Computed values

* V2N [P-31m], interstitial Cr: PBEsol on r2SCAN geometries (remark: not checked against measurements) solution energy (against bulk Cr) 4.47 eV
* amorphous Y2Si2O7, one Ar atom, at one cell's lowest site, centred 2.56 Å from the nearest atom of the undisturbed glass, closest contact Ar to O 2.74 Å: r2SCAN+rVV10 (remark: not checked against measurements; a learned potential made the glass) solution energy (from the free gas, negative if bound) 0.28 eV, zero-point correction to the solution energy 0.03 eV
* RhSi [Pnma], Co on Rh's site: optB86b-vdW on r2SCAN geometries (remark: not checked against measurements) solution energy (against bulk Co and bulk Rh) 0.76 eV
* Ni atom inserted into amorphous Hf2Si2O5N2, charge 0, mean over cells' lowest sites: DD-PBE0 on r2SCAN geometries (remark: not checked against measurements; a learned potential made the glass) solution energy (against a free Ni atom) -2.15 eV
* Mg atom inserted into amorphous La2Si2O7, charge 0, mean over cells' lowest sites: r2SCAN+rVV10 on r2SCAN geometries (remark: not checked against measurements; a learned potential made the glass; the glass settled further in some cells) solution energy (against bulk Mg) -0.76 eV, solution energy (against a free Mg atom) -2.58 eV
* cubic tungsten mononitride [Pm-3m, No. 221], W-site Na (Na_W): PBEsol on r2SCAN geometries (remark: not checked against measurements) solution energy (against bulk Na and bulk W) 3.90 eV
* Ta4N5 [I4/m], Bi on Ta's site, rich limits set by the pure elements or spontaneous vacancies, ignoring other compounds: optB86b-vdW on r2SCAN geometries (remark: not checked against measurements) solution energy (Ta-rich, Bi from bulk Bi) 7.62 eV, solution energy (N-rich, Bi from bulk Bi) 5.06 eV
* Ge atom inserted into amorphous ZrO2, charge +3, Fermi level at mid-gap, mean over cells' lowest sites: PBEsol on r2SCAN geometries (remark: not checked against measurements; a learned potential made the glass; charge or spin leaves the guest in some cells) solution energy (against bulk Ge) 0.57 eV, solution energy (against a free Ge atom) -3.58 eV
* NiSi2 [Fm-3m], Cd on Ni's site, rich limits set by the pure elements or spontaneous vacancies, ignoring other compounds: RPBE on r2SCAN geometries (remark: not checked against measurements) solution energy (Ni-rich, Cd from bulk Cd) 4.62 eV, solution energy (Si-rich, Cd from bulk Cd) 3.68 eV
* tetragonal tungsten disilicide [I4/mmm, No. 139], Ir interstitial defect (Ir_i): PBEsol on r2SCAN geometries (remark: not checked against measurements; may not be converged with the cell's size) solution energy (against bulk Ir) 4.51 eV
* hexagonal niobium disilicide [P6_222, No. 180], Nb-site Cu (Cu_Nb): optB86b-vdW on r2SCAN geometries (remark: not checked against measurements) solution energy (against bulk Cu and bulk Nb) 3.25 eV
* an extra Au atom in organosilicate glass (SiCOH) with one methyl group to each Si, charge 0, mean over cells' lowest sites: DD-PBE0 on r2SCAN geometries (remark: not checked against measurements; the glass is a bond-switching model) solution energy (against a free Au atom) 0.38 eV
* RuAl [Pm-3m], Nb on Ru's site, rich limits set by the pure elements or spontaneous vacancies, ignoring other compounds: optB86b-vdW on r2SCAN geometries (remark: not checked against measurements) solution energy (Ru-rich, Nb from bulk Nb) 0.67 eV, solution energy (Al-rich, Nb from bulk Nb) -0.59 eV
* hexagonal tungsten carbide [P-6m2, No. 187], C-site Au (Au_C): PBEsol on r2SCAN geometries (remark: not checked against measurements) solution energy (against bulk Au and diamond) 9.76 eV
* hexagonal Ta5N6 [P6_3/mcm, No. 193], Ta-site Au (Au_Ta), the lowest of the inequivalent sites: PBEsol on r2SCAN geometries (remark: not checked against measurements) solution energy (against bulk Au and bulk Ta) 5.75 eV
* cubic platinum [Fm-3m, No. 225], He interstitial defect (He_i), most stable site, He taken from He gas: r2SCAN+rVV10 on rescaled r2SCAN geometries (remark: not checked against measurements; run without spin, though r2SCAN would give the crystal moments) solution energy (without zero-point energy) 5.08 eV, solution energy (with zero-point energy from r2SCAN) 5.18 eV